First-principles data

- nickel monoboride (NiB) (Cmcm), H_i^0 defect, 24-atom cell: GGA-PBEsol density of states within about 0.4 eV of the Fermi level 0.307 states/eV per atom
- Al2NP (R3m), (11-20) surface, 5.2 Å film: GGA-PBEsol calculated band gap 0.8 eV
- (100) In2GaAs3 surface (Imm2), 8.5 Å film: GGA-PBE surface energy 0.5 J/m²
- PdAuSn8 (C222): GGA-PBEsol lattice constant a 6.489 Å, lattice constant b 11.56 Å, lattice constant c 6.422 Å, density 8.636 g/cm³, mean distance to the nearest neighbour 2.793 Å, shortest distance between two atoms 2.785 Å
- Cd2SSe (P3m1), Se_S^0 defect, 36-atom cell, from the pure elements: revPBE+D3 (remark: doubtful: it includes the strain energy of another functional's geometry) formation energy 0.5 eV
- (010) GeSiO4 surface (P2_1/c), 8.6 Å film: GGA-PBEsol mean distance to the nearest neighbour 1.763 Å, distance between the film's outermost nuclei 8.354 Å, shortest distance between two atoms 1.705 Å
- TlBi2 (P6/mmm): GGA-PBE density of states within about 0.2 eV of the Fermi level 0.492 states/eV per atom, mean Fermi velocity 10.18 10⁵ m/s
- TaWMo2S8 (Pmm2), V_Mo^0 defect (site 2 of 2), 24-atom cell, from the pure elements: PBE+D3(BJ) formation energy 6.9 eV